Computed values

With r2SCAN, we obtain for a neutral platinum vacancy (V_Pt) in Lu4PtCd (F-43m, No. 216) (24-atom cell, from the pure elements) a defect formation energy of 3.59 eV.